formula	case	theory	result
bismuth tellurium chloride	sheet, εxx = +1.6%, other strain components zero, x ∥ shortest lattice vector	PBEsol	avg. NN distance rNN 2.946 Å; z_max − z_min of the atomic positions 3.333 Å; minimum first-shell distance around Te 3.011 Å; maximum distance from Te to its first-shell neighbors 3.019 Å
α-lithium aluminium oxide	under 6 GPa	LDA (VWN)	average electron effective mass 0.54 m0